First-principles data

LiAgPb2Br6 (space group R3) by DFT-PBEsol (remark: doubtful) → hole effective mass (harmonic mean over directions) 2.175 m_e